First-principles data

| Compound | Space group | System | Theory | Remark | Result |
|---|---|---|---|---|---|
| hydroxylated (001) face of monoclinic-phase HfO$_{2}$ bearing 7.6 bridging OH groups per square nanometer | - | N atom (bonded to 2 C and Hf, and to Hf of the surface; one of 2 alike) of intact adsorbed Hf(NMe2)4, adsorbed at an areal density of 0.95/nm² | r²SCAN ΔSCF on r²SCAN+rVV10 geometries | not checked against measurements; at best metastable, as a reacted form is lower | N 1s binding energy shift relative to N bonded to 2 C and one Hf in gas-phase TDMAH -0.31 eV; ΔBE_initial(N 1s) relative to N bound to 2 C and Hf in gas-phase TDMAHf 0.84 eV; core-hole screening contribution to the N 1s core-level shift with respect to N bound to 2 C and Hf in gas-phase TDMAH -1.15 eV |
| reaction Ru(C6H6)(chd)* → Ru(C6H6)* + chd* on Al-terminated RuAl(100) precovered with 22.3 Ru per nm² | - | 1.61 nm² cell, chd: 1,3-cyclohexadiene | RPBE//rev-vdW-DF2 | the surface itself rearranges; an adsorbate's ring lies on the surface, and has nearly left its metal; it may split as it lands; the search may have missed a lower arrangement of the layer; no saddle, and the path may rise further | activation energy along the proposed path, from the adsorbed reactant 1.40 eV |
| oxygen interstitial close to the amorphous Al$_{2}$O$_{3}$/amorphous In$_{3}$GaZn$_{2}$O$_{8}$ interface | - | position 2.3 Å into a-Al$_{2}$O$_{3}$ from interface 1, 2 O nearest neighbours at charge +2, 1 Al + 1 In + 1 Zn nearest neighbours at charge -2 | HSE06 | one site in one model; the glass itself may hold the carrier; not converged with the cell's size; its depth differs with its charge; this method missed its lab check; includes rebonding | 1D configuration coordinate offset ΔQ, charge states +2/+1 18.4 amu^½ Å |
| H-covered GaN(000-1) | - | reaction CH3(g) + H* → CH4(g) (abstraction by a radical) at a surface N atom, H on three top atoms in four, 1.05 nm² cell | HSE06-D3(BJ)//r²SCAN+rVV10 | r2SCAN+rVV10 missed its lab check on barriers | surface reaction barrier from the adsorbed reactant, E$_{act}$ 0.54 eV; transition-state energy relative to the separated reactants 0.29 eV; barrier for the back reaction of the adsorbed products 0.41 eV |
| Hf(NH$_{3}$)I$_{4}$(ads) on HfN(100) with Hf/N termination | - | - | optB88-vdW//rev-vdW-DF2 | the same calculation in rev-vdW-DF2 missed its lab check | formation energy referenced to solid Hf and gas-phase HI, NH$_{3}$ and H$_{2}$ -11.24 eV |
| ScAl | Pm-3m | In on Sc's site | PBEsol on r²SCAN geometries | not checked against measurements | dissolution energy of In with elemental bulk In and Sc as reference states 1.26 eV |
| C replacing O, plus added H, near the interface of an amorphous HfO$_{2}$ layer on amorphous InGaZnO$_{4}$ | - | 3.1 Å into the a-InGaZnO$_{4}$ from interface 1 | HISS | one site in one model; one charge is only metastable; the passivant doesn't stay bonded at the defect; includes a wider rearrangement of the stack; an unsure charge correction; its depth differs with its charge; the same calculation in HSE06 missed its lab check | trap energy E$_{T}$ − E$_{V}$ for the +7/+6 transition, with respect to the a-InGaZnO$_{4}$ valence band 7.08 eV |
| silicon-I | - | N at an interstitial site complexed with a Ge substitutional, total spin moment of 1 μB in the 0 charge state and 0 μB in the -1 charge state, with a metastable structure in the -1 charge state | DD-r²SCAN | such values missed their lab check | emission FWHM at 0 K for hole capture in charge state -1 0.15 eV |
| cation-codoped polar orthorhombic Hf$_{0.5}$Zr$_{0.5}$O$_{2}$ containing Al (6.25% of cation sites) and Ta (6.25% of cation sites) | - | epitaxially strained to the (001) plane of the polar phase at +2% biaxial strain, in its own lowest-energy orientation, single Hf$_{14}$Zr$_{14}$Al$_{2}$Ta$_{2}$O$_{64}$ SQS | r²SCAN+rVV10 | - | ECN of Ta 6.1; average first-shell bond length of Ta 2.022 angstrom; ECN of O 3.2; average first-shell bond length of O 2.111 angstrom |
| cubic aluminum antimonide | No. 216 | primary Sb recoil, single 13.1 eV recoil event, 4 Al nearest neighbours, 144-atom supercell at 0 K, initial velocity ~3° from [100] and 52° from the vector to one of those neighbours, aimed to miss the Al atom 4.7 Å ahead by 2.0 Å | r²SCAN molecular dynamics | - | PKA kinetic energy at t = 7.68 fs 12.57 eV; PKA kinetic energy at t = 10.2 fs 12.19 eV; PKA kinetic energy at t = 15.37 fs 11.24 eV; PKA kinetic energy at t = 23.57 fs 9.62 eV; PKA kinetic energy at t = 35.59 fs 7.70 eV; PKA kinetic energy at t = 52.68 fs 5.69 eV |
| wurtzite aluminum nitride | - | N vacancy defect complexed with substitutional Y on the Al site, charge -2, spin 1/2, about Cs symmetry, nucleus: N with 4 Al at 1.86 to 1.94 Å, 4.19 Å from the atom with the most spin, mean of 2 alike | r²SCAN on HSE06 geometries | in a test radical the isotropic part was over 25% off the all-electron value | ¹⁴N Fermi contact hyperfine constant 5.56 MHz; ¹⁴N dipolar HFCC A$_{dip}$ (A∥ = A$_{iso}$ + 2A_dip) 0.76 MHz |
| sphalerite zinc selenide | - | substitutional P on the Se site, spin magnetic moments of 1 and 0 μB in charge states 0 and -1, respectively | DD-r²SCAN | from an extrapolated curve; such values missed their lab check | relaxation energy in charge state 0, from the equilibrium geometry of charge state -1 0.23 eV; S$_{HR}$ in charge state 0, from the geometry of charge state -1 13 |
| alpha-quartz silica | No. 154 | Li at an interstitial site complexed with substitutional Mg on the Si site, charge 0, spin 1/2, about C1 symmetry, nucleus: Li with 4 O at 1.87 to 2.07 Å and 1 Mg at 2.60 Å, part of the defect, 4.0 Å from the atom with the most spin | PBEsol on HSE06 geometries | - | a$_{iso}$(⁷Li) -0.41 MHz; axial component b of the ⁷Li hyperfine tensor (A∥ = A$_{iso}$ + 2b) 0.35 MHz; C$_{Q}$(⁷Li) -0.18 MHz; ∫(ρ↑ − ρ↓) dV over the atom's Voronoi cell 0.000 electrons |
| transition structure for formation of TiH$_{2}$Br$_{2}$ and SiH$_{3}$Br via gas-phase ligand exchange of TiHBr$_{3}$ with SiH$_{4}$ | - | on the singlet surface | ωB97X-D3(BJ) | - | absolute frequency of the imaginary mode 229 1/cm; bond length d_Ti–Si of the additional bond between the two reacting species 2.94 angstrom; MBO(Ti–Si) for the additional bond between reactants 1 and 2 0.28; overall charge on the first reactant's atoms by Hirshfeld (stockholder) partitioning -0.03 e |
| GaSe-type Ga$_{2}$SSe homobilayer with Se-terminated inner faces, S-terminated outer faces and Ga pairs mid-layer, sliding from the AbbA BccB to the AbbA CaaC stacking | - | stacking listed bottom to top, anions in uppercase | rev-vdW-DF2 | not checked against measurements; sensitive to the choice of valence shells | interlayer E$_{bind}$ 15.94 meV Å⁻²; energy barrier for interlayer sliding 12.80 meV per unit cell; energy barrier per unit area for interlayer sliding 1.084 meV Å⁻²; ideal interlayer shear strength 256 MPa |
| amorphous oxide of In and Ga in the atomic ratio 1:2 | - | O atom (of a hydroxyl; neighbours Ga at 1.87 Å (which has 4 O), Ga at 1.96 Å (6 O); H at 0.976 Å; 0.98 Å from the defect) at interstitial H (charge +1; as a hydroxyl; nearest metals Ga at 2.4 Å, Ga at 2.5 Å, In at 3.0 Å, Ga at 3.2 Å and Ga at 3.3 Å) | r2SCAN | not checked against measurements; a learned potential made the glass; includes a lasting rearrangement of the glass; without the cell's charged background, about 0.2 eV higher per unit of positive charge; with the core hole its sign may differ | ΔE$_{B}$(O 1s, initial state) with respect to the pristine-film O average 0.86 eV; O 1s binding energy shift in the initial-state approximation, relative to the same atom without the defect 0.95 eV |